First-principles data

compound; case; method; remark; doublet–quartet electronic energy gap (ED − EQ) [eV]
gaseous Ti(SH); name: (sulfanyl)titanium; r2SCAN-D4//ωB97X-D3(BJ); the doublet is spin-contaminated, so the true gap may differ much; 0.57